First-principles data

## InGaZnO₄ in the amorphous phase, O atom (bonded to 3 Ga; 3.67 Å from the defect) at an O vacancy holding one H (charge +1; as H on metal; the missing O was bonded to 1 In and 2 Ga; nearest metals Ga at 1.9 Å, Ga at 2.1 Å, In at 2.3 Å, Zn at 2.8 Å and Zn at 3.1 Å)
LAK on r2SCAN geometries results
remark: such values missed their lab check; a learned potential made the glass; includes a lasting rearrangement of the glass
oxygen-17 quadrupolar coupling C_Q: 4.83 MHz

## amorphous multicomponent oxide with In, Ga and Zn cations in a mole ratio of 2:1:3, O atom (bonded to 1 Ga and 3 Zn; 3.25 Å from the defect) at interstitial H (charge +1; as a hydroxyl; nearest metals Zn at 2.3 Å, In at 2.3 Å, Zn at 2.4 Å, Ga at 2.7 Å and Zn at 3.0 Å)
LAK on r2SCAN geometries results
remark: such values missed their lab check; a learned potential made the glass
oxygen-17 quadrupolar coupling C_Q: -1.88 MHz

## amorphous multicomponent oxide with In, Ga and Zn cations in a mole ratio of 1:2:1, O atom (neighbours Ga at 1.93 Å (which has 4 O), In at 2.18 Å (5 O), In at 2.24 Å (6 O), In at 2.24 Å (5 O); 2.46 Å from the defect) at an O vacancy holding one H (charge +1; as H on metal; the missing O was bonded to 1 In, 2 Ga and 1 Zn; nearest metals Ga at 1.8 Å, In at 2.0 Å, Ga at 2.5 Å, Zn at 2.6 Å and Ga at 3.7 Å)
LAK on r2SCAN geometries results
remark: such values missed their lab check; a learned potential made the glass; the sign means little, as η is near 1
oxygen-17 quadrupolar coupling C_Q: 1.69 MHz
EFG tensor asymmetry: 0.90

## amorphous indium zinc oxide with an atomic In:Zn ratio of 1:3, O atom (bonded to 1 In and 3 Zn; 2.74 Å from the defect) at an O vacancy holding one H (charge +1; as H on metal; the missing O was bonded to 1 In and 3 Zn; nearest metals In at 1.9 Å, Zn at 2.0 Å, Zn at 2.0 Å, Zn at 2.3 Å and Zn at 3.4 Å)
LAK on r2SCAN geometries results
remark: such values missed their lab check; a learned potential made the glass; includes a lasting rearrangement of the glass
oxygen-17 quadrupolar coupling C_Q: -2.23 MHz

## amorphous indium zinc oxide with an atomic In:Zn ratio of 5:1, O atom (bonded to 2 In and 2 Zn; 3.62 Å from the defect) at an O vacancy (charge 0; the missing O was bonded to 4 In; nearest metals In at 1.8 Å, In at 2.0 Å, In at 2.8 Å, In at 2.8 Å and In at 3.7 Å)
HSE06 on r2SCAN geometries results
remark: such values missed their lab check; a learned potential made the glass; the structure isn't a minimum in HSE06; it may ionize in a larger cell; includes a lasting rearrangement of the glass
oxygen-17 quadrupolar coupling C_Q: -3.75 MHz

## amorphous multicomponent oxide with In, Ga and Zn cations in a mole ratio of 3:1:2, O atom (bonded to 1 In, 1 Ga and 1 Zn; 2.92 Å from the defect) at an O vacancy holding one H (charge +1; as H on metal; the missing O was bonded to 1 In and 3 Zn; nearest metals Zn at 2.0 Å, In at 2.1 Å, Zn at 2.4 Å, Zn at 2.5 Å and Zn at 3.4 Å)
r2SCAN results
remark: such values missed their lab check; a learned potential made the glass
oxygen-17 quadrupolar coupling C_Q: 5.59 MHz
EFG tensor asymmetry: 0.61

## amorphous indium gallium oxide with an atomic In:Ga ratio of 3:1, O atom (bonded to 2 In and 1 Ga at 1.92 to 2.11 Å), quenched structure 4, no defects
LAK on r2SCAN geometries results
remark: such values missed their lab check; a learned potential made the glass
oxygen-17 quadrupolar coupling C_Q: 4.23 MHz

## amorphous multicomponent oxide with In, Ga and Zn cations in a mole ratio of 4:2:3, O atom (bonded to 3 In and 1 Ga at 1.86 to 2.28 Å), quenched structure 4, no defects
r2SCAN results
remark: such values missed their lab check; a learned potential made the glass
oxygen-17 quadrupolar coupling C_Q: 2.64 MHz
EFG tensor asymmetry: 0.57

## amorphous In-Zn oxide (In:Zn = 1:1), O atom (bonded to 2 In and 2 Zn; 2.78 Å from the defect) at an O vacancy holding two H (charge 0; as two H on metals; the missing O was bonded to 2 In and 1 Zn; nearest metals Zn at 1.9 Å, In at 2.0 Å, In at 2.1 Å, In at 3.1 Å and In at 3.4 Å)
HSE06 on r2SCAN geometries results
remark: such values missed their lab check; a learned potential made the glass; includes a lasting rearrangement of the glass
oxygen-17 quadrupolar coupling C_Q: 2.23 MHz

## amorphous In-Ga-Zn oxide (In:Ga:Zn = 1:3:2), O atom (bonded to 1 In, 1 Ga and 1 Zn; 3.56 Å from the defect) at an O vacancy holding one H (charge +1; as H on metal; the missing O was bonded to 2 Ga and 1 Zn; nearest metals Ga at 2.0 Å, Ga at 2.0 Å, Zn at 2.9 Å, Ga at 3.2 Å and Ga at 3.3 Å)
HSE06 on r2SCAN geometries results
remark: such values missed their lab check; a learned potential made the glass
oxygen-17 quadrupolar coupling C_Q: 4.99 MHz

## amorphous multicomponent oxide with In, Ga and Zn cations in a mole ratio of 3:2:1, O atom (bonded to 2 In and 1 Ga; 3.19 Å from the defect) at an O vacancy holding one H (charge +1; as H on metal; the missing O was bonded to 3 In and 1 Ga; nearest metals In at 1.9 Å, In at 2.2 Å, In at 2.6 Å, Ga at 2.7 Å and In at 3.8 Å)
LAK on r2SCAN geometries results
remark: such values missed their lab check; a learned potential made the glass
oxygen-17 quadrupolar coupling C_Q: 4.94 MHz

## Ga₂O₃ in the amorphous phase, O atom (bonded to 3 Ga; 3.39 Å from the defect) at an O vacancy holding one H (charge -1; as H on metal; the missing O was bonded to 4 Ga; nearest metals Ga at 1.2 Å, Ga at 1.5 Å, Ga at 3.2 Å, Ga at 3.4 Å and Ga at 3.4 Å)
LAK on r2SCAN geometries results
remark: such values missed their lab check; a learned potential made the glass; metals trap two of the electrons, and in HSE06 such forms are almost never as stable as charge +1
oxygen-17 quadrupolar coupling C_Q: 4.45 MHz